[HSE06 ΔSCF on r²SCAN geometries] zinc blende gallium phosphide (F-43m), Zr at the Ga position, charge +1, atom: P with 4 Ga at 2.36 to 2.37 Å, 4.5 Å from the defect (remark: such values missed their lab check, which had only other elements; one k-point can split like atoms by about 0.3 eV): ΔEB(P 2p) relative to the perfect crystal = 0.29 eV
[RPBE on r²SCAN geometries] Ti2AlC (P6_3/mmc), interstitial W (remark: not checked against measurements; a lower, disordered structure isn't counted; it pushes an atom of Ti off its site): solution energy of W relative to bulk W = 2.60 eV